First-principles data

compound & system & theory & result \\
\hline
Gd-doped m-HfO$_2$ (P21/c), 12.5 cat% Gd, with 3.12% compensating O vacancies & clamped to the polar phase's (001) plane at -2% biaxial strain, in its own lowest orientation, one quasi-random Hf28Gd4O62 cell & r2SCAN+rVV10 & mean Bader charge of Hf 2.71 e \\
antipolar Pbca-HfO$_2$ with 3.12% O-site vacancies that are not charge-compensated & clamped to the polar phase's (001) plane at -2% biaxial strain, in its own lowest orientation, Hf32O62 cell & r2SCAN+rVV10 & mean Bader charge of Hf 2.65 e; mean Bader charge of O -1.37 e \\